Crystal, Case, Theory, Remark, Result
clean (111) surface of copper, "reaction [C6H5O]* + HfCl4 → Cl* + [C6H5O]HfCl3 at a full inhibitor layer of phenol (bound by phenol → C6H5O* + ½ H2; 4.7 per nm²), 1.48 nm² supercell", r2SCAN+rVV10, "not checked against measurements; a lower path may exist; from a constrained structure, not a true saddle; the top may be a constrained point on the way into the layer", transition-state energy relative to the separated reactants 0.56 eV
"amorphous WO3 slab with a surface OH density of 4.1 per nm², modeling the native oxide on tungsten", "reaction Ru(EtCp)(dmpd) → C14H19Ru* + H* (by C-H scission; Ru(EtCp)(dmpd) = (2,4-dimethylpentadienyl)(ethylcyclopentadienyl)ruthenium), 1.46 nm² supercell", HSE06-D3(BJ)//r2SCAN+rVV10, "r2SCAN+rVV10 missed its lab check on barriers; from a constrained structure, not a true saddle; one patch of a glass that a learned potential made", activation barrier from the adsorbed state 2.53 eV
"Si(100)-(2×1), with one NH2 and one H on each dimer, and every NH2 on the same side of the row", "reaction [C4H9S]* + HfCl4 → Cl* + [C4H9S]HfCl3 at a full inhibitor layer of butanethiol (bound by BuSH + NH2* → C4H9S* + NH3; 3.4 per nm²), 1.18 nm² cell, gas at 10 Pa", transition-state theory on rev-vdW-DF2//r2SCAN+rVV10, not checked against measurements; an unconfirmed saddle; the separated products may be too high; with estimated vibrations, "log10(r_net / s⁻¹) per site at 150 °C, competing reactions neglected -7.2; log10(r_net / s⁻¹) per site at 250 °C, competing reactions neglected -5.9; log10(r_net / s⁻¹) per site at 350 °C, competing reactions neglected -4.9"
clean (110) surface of tungsten, "HfI4 adsorbed on a full inhibitor layer of pyridine (bound by pyridine → C5H4N* + ½ H2; 4.7 per nm²), less one molecule per cell,, 1.48 nm² supercell, gas pressure 10 Pa", transition-state theory on optB88-vdW//r2SCAN+rVV10, not checked against measurements; it binds more strongly between the inhibitors; with estimated vibrations, "base-10 logarithm of the equilibrium fractional coverage of the intact adsorbate at 250 °C, without reactions -5.7"
hydroxylated hexagonal La2O3(0001) slab with a surface OH concentration of 10.0 nm⁻², "MoCl5 adsorbed on a full inhibitor layer of butanethiol (bound by BuSH + OH* → C4H9S* + H2O; 5.8 per nm²), 1.20 nm² supercell", r2SCAN+rVV10, "the slab has a lower form; the surface has many forms, and lower ones may exist", closest approach of the molecule's Cl to any inhibitor H atom 2.95 angstrom; height of the precursor's Mo relative to the undisturbed layer's topmost non-H atom 3.0 angstrom; Bader charge of the adsorbate -0.21 e
amorphous SiO2 surface with an OH density of 4.1 nm⁻², "reaction [C4H12NSi]* + RuCpEt(CO)2 → [C4H12NSi]Ru(C5H5)Et(CO)* + CO (RuCpEt(CO)2 = dicarbonyl(cyclopentadienyl)(ethyl)ruthenium) at a full inhibitor layer of bis(dimethylamino)dimethylsilane (bound by SiMe2(NMe2)2 + H* → SiC4H12N* + C2H7N; 2.1 per nm²), less one molecule per cell,, 1.45 nm² supercell", ωB97M-V//r2SCAN+rVV10, not checked against measurements; an unconfirmed saddle; one patch of a glass that a learned potential made; the reference layer relaxed to a lower form; the slab has a lower form, transition-state energy relative to the separated reactants 1.48 eV; activation barrier from the adsorbed state 2.32 eV
amorphous HfO2 surface with an OH density of 6.7 nm⁻², "reaction C8H17S* + H2O → OctSH + OH* at a full inhibitor layer of 1-octanethiol (bound by OctSH + OH* → C8H17S* + H2O; 4.2 per nm²), 1.19 nm² supercell, gas pressure 10 Pa", transition-state theory on ωB97M-V//r2SCAN+rVV10, r2SCAN+rVV10 missed its lab check on layers' densities and losses; one patch of a glass that a learned potential made, "activation energy of the reaction from the adsorbed state, from the local Arrhenius slope at 250 °C 0.87 eV; log k (base 10, k in s⁻¹) for the surface reaction from the adsorbed state at 250 °C 4.2; log10 of the reverse rate constant in s⁻¹ at 250 °C -0.1; activation energy from the local Arrhenius slope for gaseous product desorption at 250 °C 1.86 eV; log10 of the rate coefficient for desorption of the gaseous product in s⁻¹ at 250 °C 2.5; decadic logarithm of the reaction probability per incident molecule at 250 °C -2.2"
"NH/TiN(111) (1 ML, adsorbed at the next-layer N sites)", "(cyclopentadienyl)tris(dimethylamido)hafnium adsorbed, 0.93 nm² supercell, gas pressure 10 Pa", transition-state theory on r2SCAN+rVV10, not checked against measurements, "base-10 logarithm of the equilibrium fractional coverage of the intact adsorbate at 250 °C, without reactions -7.1"